When the reaction MoCl5 → MoCl4* + Cl* on SiO₂ (amorphous, 4.1 surface F per nm²) (10 Pa gas pressure, 1.45 nm² cell) is calculated with transition-state theory on rev-vdW-DF2//r2SCAN+rVV10 (remark: this method missed its lab check on sticking probabilities; one patch of a glass that a learned potential made; the slab has a lower form; with estimated vibrations), the log10 of the net rate per site in s⁻¹ at 150 °C, for this reaction in the absence of competing ones is -26.9, the log10 of the net rate per site in s⁻¹ at 250 °C, for this reaction in the absence of competing ones is -22.0, the log10 of the net rate per site in s⁻¹ at 350 °C, for this reaction in the absence of competing ones is -18.7 and the log10 of the net rate per site in s⁻¹ at 450 °C, for this reaction in the absence of competing ones is -16.3.